First-principles data

| crystal | symmetry | case | functional | remark | result | experiment |
|---|---|---|---|---|---|---|
| BeB2C2 | I-42d, #122 | - | r²SCAN | - | calculated band gap 2.2 eV | - |
| Y5Rh4Ge10 | P4/mbm, #127 | - | r²SCAN | - | bulk modulus 116 GPa | - |
| UHf3C4 | C2/m | - | r²SCAN | - | density 12.86 g/cm³; energy above competing phases 29 meV/atom; cohesive energy 7.73 eV/atom; states at Fermi level 0.37 per eV per atom | - |
| CaCdO2 | R-3m | - | r²SCAN | - | density 5.75 g/cm³; energy above competing phases 1 meV/atom; cohesive energy 4.46 eV/atom | - |
| LiWIn26P26 | Cm | - | r²SCAN | - | density 4.81 g/cm³; energy above competing phases 110 meV/atom; cohesive energy 3.23 eV/atom | - |
| Y3O3(OH)Se | R-3m, #166 | start: r²SCAN, carriers: holes | G₀W₀@r²SCAN | or more | hole mass by G0W0, in the heaviest direction 50 mₑ | - |
| AgSbO3 (silver antimonate) | C2/m, #12 | - | HSE | - | calculated band gap 1.7 eV | AgSbO3 (phase not stated): band gap 2.4 eV |
| Mo8Re4CdSb2 | I4/mmm | - | r²SCAN | - | net magnetic moment 0.0 μB per atom | - |